compound	space group	system	theory	remark	surface energy per unit area [J/m^2]
monoclinic SrMg2Bi2	C2/m	(100) surface plane, 9.8-Å-thick slab	LDA	doubtful: it includes the strain energy of another functional's geometry	0.70
tetragonal ScPdAg	I4mm	(110) surface plane, 9.7-Å-thick slab	r2SCAN+rVV10	doubtful: it includes the strain energy of another functional's geometry	1.41
Y6BS5	C2/m	(010) surface, 11.6 Å film	r2SCAN+SOC	doubtful: it includes the strain energy of another functional's geometry	1.06
Cs2BaI4	C2/m	(010) surface, 12.7 Å film	r2SCAN+D4	doubtful: it includes the strain energy of another functional's geometry	0.26
orthorhombic Ag2In	Pnma	(010) surface plane, 4.2-Å-thick slab	MS1	doubtful: it includes the strain energy of another functional's geometry	0.75
tetragonal RuNi3Al4	P4/mmm	(110) surface plane, 8.3-Å-thick slab	PET-OMat-S (machine-learned potential)	-	1.69
hexagonal V4InC2Sb	P-6m2	(11-20) surface plane, 4.6-Å-thick slab	HSE06	doubtful: it includes the strain energy of another functional's geometry	1.93
tetragonal ordered ZnS0.8Se0.2	I-4m2	(100) surface plane, 5.7-Å-thick slab	MACE-MPA-0 (machine-learned potential)	-	0.44
monoclinic ordered In0.5Al0.5Se	C2/c	(001) surface plane, 12.3-Å-thick slab	HSE06	-	0.40
tetragonal TiNi4Al5	P4/mmm	(110) surface plane, 4.0-Å-thick slab	r²SCAN	-	1.77
cubic ScTiIrNi	F-43m	(110) surface plane, 4.4-Å-thick slab	MACE-MPA-0 (machine-learned potential)	-	1.25
Pb2CdS3	Cmcm	(001) surface, 8.7 Å film	MS1	doubtful: it includes the strain energy of another functional's geometry	0.21
hexagonal BaAuGe	P-6m2	(11-20) surface plane, 11.1-Å-thick slab	PBEsol	-	0.78
monoclinic ordered Cd0.4Zn0.6S	Cm	(010) surface plane, 7.8-Å-thick slab	r2SCAN+D3(BJ)	-	0.62
rhombohedral ordered Sn0.2Ge0.8S0.2Se0.8	R3m	(11-20) surface plane, 7.9-Å-thick slab	PBEsol	-	0.31
Ir3Co4	R-3m	(11-20) surface, 5.2 Å film	SevenNet-l3i5 (machine-learned potential)	-	2.92